Relaxed structures from a DFT study of interstitial C near the interface of nitrided SiO2 on the polar faces of 4H-SiC

They can include metastable forms and reference structures, such as a clean host or a free molecule. Learned potentials proposed many of the starting structures, and made any amorphous part.

A periodic cell (C167H6N26O124Si244, charge -2), relaxed in HSE06:
567
Lattice="10.6704 11.089 0 -11.524 11.089 0 -0.4669 -0.38 26.8402" pbc="T T T"
C 7.558 11.793 0.545
C -3.536 11.792 0.561
C 3.29 7.298 0.706
C 0.205 7.954 0.688
C -9.494 13.156 0.722
C 1.602 13.153 0.731
C 2.862 18.383 0.705
C -0.223 19.037 0.697
C -0.97 2.947 0.804
C -4.762 6.522 0.764
C -1.396 14.031 0.821
C -5.188 17.612 0.769
C 1.216 5.074 0.865
N -2.724 8.791 0.907
N 8.374 8.79 0.909
N -5.69 9.567 0.887
N 5.404 9.57 0.89
N -0.554 10.976 0.918
N 10.543 10.974 0.908
N -6.517 12.47 0.942
N 4.576 12.468 0.941
C 0.786 16.151 0.884
N -1.85 5.832 1.018
N -8.647 10.252 0.957
N 2.449 10.254 0.962
N -4.429 14.701 0.993
N 6.665 14.701 0.982
N -7.329 15.38 0.991
N 3.765 15.376 0.992
N -2.277 16.916 1.028
Si -6.071 7.857 1.309
Si 5.027 7.86 1.311
Si 1.992 8.556 1.35
Si -1.052 9.293 1.315
Si -3.995 10.009 1.28
Si 7.103 10.011 1.276
Si -1.796 12.227 1.333
Si 9.297 12.226 1.312
Si -1.478 20.382 1.318
Si 0.766 3.348 1.423
Si -2.325 4.143 1.443
Si 2.946 5.524 1.442
Si -3.052 7.081 1.422
Si -6.958 10.76 1.384
Si 4.138 10.762 1.387
Si -9.948 11.417 1.377
Si 1.149 11.417 1.382
Si -4.843 12.995 1.373
Si 6.252 12.995 1.364
Si -7.764 13.683 1.382
Si 3.332 13.681 1.386
Si 0.336 14.425 1.447
Si 2.517 16.609 1.446
Si -3.478 18.17 1.427
Si 1.565 19.642 1.351
Si -0.161 6.26 1.478
Si -2.75 15.23 1.458
Si -5.682 15.872 1.458
Si 5.413 15.87 1.454
Si -0.589 17.342 1.489
C -6.104 7.775 3.214
C 4.993 7.778 3.216
C 1.991 8.502 3.241
C -0.973 9.246 3.22
C -3.969 10.033 3.2
C 7.128 10.035 3.197
C -1.843 12.228 3.229
C 9.239 12.23 3.197
C 6.277 12.95 3.248
C 1.566 19.588 3.239
C -1.397 20.333 3.222
C 0.744 3.359 3.274
C -2.273 4.096 3.301
C 2.881 5.571 3.304
C -0.122 6.302 3.321
C -3.121 7.063 3.29
C -6.954 10.734 3.259
C 4.141 10.737 3.266
C -9.953 11.48 3.257
C 1.149 11.472 3.265
C -4.814 12.948 3.256
C -7.812 13.686 3.267
C 3.282 13.682 3.272
C 0.316 14.426 3.308
C -2.695 15.181 3.318
C -5.669 15.923 3.317
C 5.426 15.921 3.314
C 2.454 16.655 3.308
C -0.548 17.38 3.331
C -3.546 18.151 3.294
Si 0.274 1.636 3.853
Si 2.449 3.835 3.919
Si -0.558 4.577 3.92
Si -3.545 5.335 3.933
Si 4.581 6.067 3.921
Si 1.588 6.792 3.92
Si -1.411 7.547 3.915
Si -4.401 8.302 3.877
Si 6.7 8.305 3.878
Si -7.387 9.008 3.88
Si 3.709 9.009 3.88
Si 0.721 9.743 3.886
Si -2.261 10.492 3.86
Si 8.838 10.497 3.856
Si -5.25 11.233 3.896
Si 5.849 11.234 3.893
Si -8.234 11.962 3.899
Si 2.859 11.961 3.907
Si -0.13 12.698 3.901
Si -3.121 13.446 3.909
Si 7.972 13.45 3.895
Si -6.098 14.183 3.912
Si 4.996 14.182 3.91
Si 2.024 14.92 3.927
Si -0.979 15.656 3.942
Si -3.969 16.424 3.94
Si 4.154 17.155 3.923
Si 1.162 17.878 3.923
Si -1.834 18.633 3.921
Si 0.298 20.832 3.891
C 0.243 1.672 5.698
C 2.44 3.839 5.795
C -0.57 4.602 5.787
C -3.55 5.334 5.807
C 4.579 6.065 5.802
C 1.585 6.796 5.803
C -1.415 7.552 5.795
C -4.402 8.286 5.78
C 6.697 8.288 5.779
C -7.377 8.997 5.777
C 3.712 9.004 5.78
C 0.728 9.739 5.778
C -2.261 10.486 5.759
C 8.837 10.491 5.753
C -5.248 11.226 5.789
C 5.848 11.23 5.788
C -8.228 11.958 5.778
C 2.862 11.96 5.794
C -0.129 12.698 5.787
C -3.117 13.443 5.796
C 7.963 13.455 5.776
C -6.091 14.185 5.79
C 4.995 14.185 5.793
C 2.016 14.918 5.802
C -0.977 15.663 5.815
C -3.968 16.419 5.813
C 4.151 17.151 5.804
C 1.162 17.874 5.801
C -1.833 18.631 5.796
C 0.313 20.832 5.784
Si -10 11.534 6.308
Si 0.708 3.368 6.393
Si -2.274 4.093 6.407
Si 2.872 5.562 6.423
Si -0.136 6.321 6.413
Si -3.119 7.055 6.426
Si -6.099 7.78 6.435
Si 4.998 7.784 6.426
Si 2.01 8.514 6.428
Si -0.98 9.267 6.417
Si -3.965 10 6.415
Si 7.136 10.006 6.417
Si -6.957 10.716 6.427
Si 4.143 10.728 6.42
Si 1.154 11.46 6.405
Si -1.838 12.203 6.402
Si 9.246 12.219 6.401
Si -4.825 12.947 6.431
Si 6.271 12.955 6.424
Si -7.8 13.683 6.408
Si 3.296 13.685 6.418
Si 0.305 14.426 6.418
Si -2.694 15.177 6.418
Si -5.673 15.912 6.43
Si 5.421 15.912 6.43
Si 2.449 16.643 6.425
Si -0.552 17.402 6.427
Si -3.539 18.146 6.428
Si 1.6 19.593 6.436
Si -1.4 20.36 6.417
C -10.262 11.848 8.036
C 0.676 3.479 8.258
C -2.286 4.104 8.275
C -5.25 4.811 8.315
C 2.878 5.568 8.297
C -0.145 6.359 8.284
C -3.107 7.047 8.315
C -6.075 7.751 8.326
C 4.998 7.774 8.312
C 2.013 8.513 8.321
C -0.967 9.275 8.306
C -3.928 9.984 8.305
C 7.123 9.996 8.306
C -6.867 10.671 8.31
C 4.14 10.717 8.312
C 1.158 11.452 8.28
C -1.836 12.198 8.277
C 9.166 12.221 8.264
C -4.831 12.941 8.318
C 6.242 12.957 8.308
C -7.783 13.689 8.272
C 3.299 13.669 8.29
C 0.305 14.423 8.295
C -2.7 15.181 8.286
C -5.676 15.909 8.314
C 2.47 16.583 8.297
C -0.548 17.412 8.3
C -3.539 18.136 8.315
C 1.666 19.444 8.304
C -1.404 20.348 8.283
Si 1.975 2.234 8.797
Si -0.151 -0.089 8.905
Si -1.023 2.845 8.855
Si -3.97 3.587 8.935
Si 1.141 5.154 8.888
Si -1.826 5.81 8.93
Si -2.66 8.769 8.944
Si 5.427 9.489 8.948
Si -0.543 10.991 8.935
Si -3.538 11.715 8.939
Si 7.525 11.734 8.937
Si 4.559 12.445 8.941
Si 1.604 13.164 8.887
Si -1.435 13.93 8.866
Si -4.398 14.673 8.94
Si 0.74 16.184 8.893
Si -2.245 16.902 8.935
Si -5.243 17.632 8.946
Si -3.097 19.868 8.938
Si -4.806 6.53 8.952
Si 3.296 7.277 8.957
Si 0.296 8.043 8.951
Si -5.608 9.468 8.963
Si 2.434 10.233 8.954
Si -6.555 12.419 8.958
Si -7.38 15.406 8.951
Si 3.727 15.377 8.953
Si 2.904 18.267 8.969
Si -0.088 19.156 8.963
Si -8.4 9.927 9.098
C -9.749 10.951 9.063
C -1.017 2.841 10.708
C 1.161 5.118 10.749
C -9.48 13.222 10.658
C 1.619 13.15 10.745
C -1.437 13.922 10.713
C -0.203 -0.079 10.831
C -3.956 3.59 10.828
C -1.818 5.8 10.83
C -4.805 6.528 10.845
C -2.658 8.772 10.836
C 5.42 9.476 10.846
C -0.531 10.992 10.838
Si -9.874 11.377 10.832
C -3.531 11.716 10.835
C 7.545 11.727 10.834
C 4.562 12.443 10.834
C -4.385 14.677 10.832
C 0.746 16.192 10.754
C -2.244 16.889 10.835
C -5.241 17.626 10.839
C -3.099 19.863 10.835
C -7.79 7.21 10.883
C 3.288 7.265 10.86
C 0.29 8.021 10.856
C -5.631 9.461 10.87
C 2.428 10.224 10.864
C -6.54 12.426 10.857
C -7.374 15.404 10.858
C 3.731 15.388 10.86
C -0.119 19.12 10.878
C -8.503 10.058 11
Si 0.73 3.327 11.142
Si 0.307 14.421 11.14
Si -2.225 4.06 11.431
Si -3.094 7.04 11.435
Si -1.813 12.232 11.432
Si -4.831 12.951 11.447
Si 6.271 12.956 11.439
Si -2.657 15.152 11.433
Si -3.525 18.139 11.434
Si -1.396 1.156 11.457
Si -5.223 4.808 11.479
Si 2.845 5.53 11.484
Si -0.115 6.277 11.485
Si -6.095 7.733 11.506
Si 4.995 7.744 11.488
Si 1.994 8.488 11.482
Si -0.963 9.278 11.473
Si -3.948 9.988 11.468
Si 7.132 10 11.45
Si 4.147 10.716 11.458
Si 1.167 11.479 11.498
Si -7.849 13.664 11.464
Si 3.281 13.671 11.462
Si -5.661 15.903 11.474
Si 2.431 16.596 11.502
Si -0.538 17.375 11.488
Si -1.389 20.398 11.486
Si -9.078 8.43 11.573
Si -6.899 10.691 11.556
C 0.742 3.304 12.865
C 0.313 14.409 12.863
C -2.189 4.049 13.349
C -3.088 7.054 13.299
C 7.119 10.007 13.339
C 4.142 10.702 13.349
C -1.789 12.256 13.327
C -4.832 12.965 13.32
C 6.259 12.97 13.31
C -2.616 15.134 13.349
C -3.517 18.142 13.301
C -1.367 1.18 13.351
C -5.185 4.822 13.394
C 2.83 5.496 13.419
C -0.123 6.247 13.432
C -6.116 7.71 13.428
C 4.978 7.714 13.409
C -9.125 8.444 13.447
C 1.976 8.476 13.368
C -0.97 9.306 13.381
C -3.964 10.005 13.357
C -6.93 10.701 13.437
C -7.842 13.683 13.384
C 3.264 13.687 13.37
C -5.616 15.912 13.385
C 2.404 16.568 13.441
C -0.55 17.329 13.446
C -1.399 20.4 13.407
C 1.17 11.498 13.485
C -9.933 11.497 13.764
Si 0.402 1.799 13.909
Si -2.679 2.357 13.924
Si 2.208 3.724 13.883
Si -0.36 4.365 13.886
Si -3.423 5.324 13.915
Si -1.407 7.574 13.946
Si 3.693 8.972 13.92
Si -2.272 10.55 13.942
Si 8.82 10.56 13.946
Si 5.837 11.245 13.936
Si -0.065 12.921 13.883
Si -3.109 13.444 13.919
Si 1.789 14.81 13.883
Si -0.797 15.464 13.886
Si -3.859 16.414 13.914
Si 4.555 5.953 14.042
Si -4.385 8.257 13.972
Si 6.71 8.262 13.961
Si -7.407 8.966 13.973
Si -5.246 11.244 13.983
Si 2.913 11.966 13.997
Si -6.108 14.207 13.982
Si 4.999 14.207 13.984
Si -1.836 18.673 13.96
Si -6.537 5.952 14.055
Si 1.571 6.718 14.069
Si 0.729 9.736 14.058
Si -10.364 9.771 14.124
Si -8.218 11.958 14.078
Si 1.14 17.794 14.112
C 0.729 3.34 15.179
C 0.309 14.372 15.174
H 6.717 8.254 15.442
O -3.134 5.455 15.532
H -4.363 8.25 15.453
O 3.493 8.928 15.544
O -3.576 16.524 15.533
O -2.728 2.205 15.567
O -7.592 8.874 15.6
O -2.484 10.744 15.583
O 8.543 10.744 15.584
O 3.21 12.048 15.624
O -3.082 13.286 15.562
O 4.556 5.674 15.688
N -1.577 7.773 15.664
N -5.151 11.511 15.722
N 5.87 11.497 15.684
O -7.797 12.08 15.69
N 4.94 14.186 15.749
O 4.137 16.76 15.699
N -2.012 18.83 15.681
N 0.746 9.425 15.808
N -6.099 14.209 15.75
N 1.633 6.789 15.855
N 1.203 17.809 15.896
N 0.318 20.432 15.873
Si -3.534 11.852 16.195
Si 7.491 11.851 16.177
H 0.718 3.34 16.267
Si -8.963 8.368 16.307
Si 2.136 8.428 16.272
Si 4.627 12.548 16.28
Si -6.389 12.576 16.311
H 0.29 14.34 16.262
Si -2.103 6.321 16.421
Si -2.534 17.376 16.426
O -0.742 5.447 16.718
Si -0.605 8.772 16.687
Si -6.501 15.585 16.72
Si 4.59 15.576 16.727
O -1.178 16.482 16.713
Si -1.034 19.805 16.726
Si 0.614 6.253 17.167
Si 0.171 17.29 17.197
O -4.968 5.16 17.713
O -2.873 6.773 17.74
O 0.045 7.683 17.717
O -5.415 16.269 17.726
O -8.51 8.333 17.843
O 2.593 8.432 17.803
O -1.299 9.685 17.831
O -3.523 11.96 17.78
O 7.478 11.971 17.759
O -7.596 15.012 17.822
O 3.5 15.018 17.838
O -3.294 17.825 17.754
O -0.425 18.701 17.766
O -1.752 20.733 17.85
O -6.512 12.647 17.937
O 4.466 12.597 17.899
Si -4.215 6.341 18.509
Si -4.643 17.432 18.525
O 1.16 5.657 18.603
O 0.716 16.693 18.634
O -5.133 7.663 18.689
O 5.979 7.679 18.696
Si -7.493 13.674 18.741
Si 3.564 13.668 18.741
O 0.307 0.628 18.802
O -0.165 11.75 18.848
O -8.957 13.022 18.926
O 2.078 13.074 18.952
Si -1.083 10.46 19.223
Si -1.5 21.552 19.207
Si 2.47 8.859 19.334
O -5.064 10.331 19.282
O 6.05 10.34 19.317
Si -3.885 11.452 19.257
Si 7.207 11.48 19.256
Si -8.625 8.809 19.357
O -9.023 10.374 19.363
O 2.059 10.421 19.363
Si -9.774 11.795 19.534
Si 1.287 11.83 19.564
Si -5.557 8.835 19.721
Si 5.543 8.845 19.73
O -2.53 10.785 19.792
O 8.596 10.875 19.769
O -3.649 5.807 19.921
O -4.091 16.9 19.943
Si 0.688 6.381 20.013
O -7.141 8.761 19.99
O 3.951 8.792 19.964
Si 0.247 17.442 20.032
O -0.949 6.21 20.121
O 1.441 7.838 20.076
O -4.101 12.785 20.142
O 6.98 12.819 20.129
O -1.39 17.289 20.141
O 1.009 18.894 20.112
O -6.92 13.905 20.23
O 4.176 13.867 20.217
O -0.368 9.817 20.57
O -0.806 20.911 20.567
Si -2.289 5.515 20.743
O -2.605 14.958 20.839
Si -2.726 16.587 20.752
O -2.177 3.887 20.86
O -4.859 8.473 21.126
O 6.208 8.464 21.144
O -10.08 11.951 21.134
O 1 11.959 21.167
Si -3.192 2.707 21.327
Si -3.605 13.776 21.33
O 1.192 5.678 21.391
O 0.747 16.729 21.407
Si -6.4 13.704 21.739
Si 4.69 13.697 21.733
Si -10.88 10.7 21.815
Si 0.215 10.688 21.83
O -4.973 14.458 21.886
O 6.105 14.474 21.878
O -2.531 6.124 22.211
O -3.485 10.423 22.18
O 7.641 10.4 22.152
O -6.096 12.164 22.163
O 5.011 12.164 22.165
O -2.96 17.167 22.234
O -2.476 1.835 22.491
Si -4.486 9.208 22.494
Si 6.626 9.204 22.497
O -2.875 12.924 22.501
O -0.558 0.101 22.755
O -9.839 9.939 22.798
O 1.264 9.928 22.804
O -0.992 11.15 22.773
O -7.521 14.217 22.766
O 3.556 14.205 22.751
Si 1.293 5.787 22.994
Si -2.546 11.422 23.014
Si 8.551 11.426 22.993
Si 0.855 16.86 23.006
O -5.778 9.812 23.242
O 5.353 9.824 23.265
O -3.768 8.15 23.433
O 7.349 8.139 23.424
O 1.843 4.375 23.52
Si -3.365 6.602 23.487
O 2.335 6.926 23.46
Si -6.235 11.325 23.539
Si 4.869 11.33 23.543
O 1.411 15.456 23.547
Si -3.793 17.676 23.496
O 1.898 18.005 23.458
O -4.691 5.698 23.685
O -0.092 6.115 23.747
O -5.129 16.786 23.691
O -0.527 17.196 23.76
O -7.791 11.306 23.889
O 3.311 11.3 23.879
Si 3.187 3.67 24.036
Si 2.762 14.749 24.038
Si -9.063 10.368 24.16
Si 2.039 10.368 24.164
O -2.887 11.107 24.581
O 8.195 11.108 24.557
O -6.521 7.313 24.659
O 4.582 7.324 24.675
O 4.188 4.694 24.785
Si -5.806 5.867 24.832
Si 5.286 5.872 24.842
O -2.451 6.547 24.796
Si -8.113 7.524 24.792
Si 2.988 7.53 24.798
O -5.367 11.945 24.778
O 5.721 11.968 24.781
O 3.778 15.767 24.774
O -2.887 17.622 24.812
O -8.544 9.056 24.919
O 2.559 9.061 24.931
Si -0.97 6.055 25.105
O -10.012 11.236 25.127
O 1.09 11.237 25.129
O -8.881 13.637 25.063
O 2.224 13.628 25.072
Si -1.403 17.136 25.118
O -0.047 2.177 25.221
O -0.474 13.261 25.233
O -2.816 2.365 25.351
O -3.246 13.45 25.367
O -1.125 4.477 25.472
Si -3.914 11.95 25.529
Si 7.182 11.956 25.516
O -1.552 15.558 25.489
Si 1.428 1.665 25.691
Si 1.002 12.752 25.698
Si -1.361 2.918 25.834
Si -1.788 14 25.848
O 2.549 6.724 26.14
O -0.297 7.15 26.133
O 2.126 17.808 26.138
O -0.726 18.23 26.143
O -4.998 5.892 26.22
O -5.426 16.977 26.227
H 0.797 4.715 26.617
H 0.36 15.775 26.635
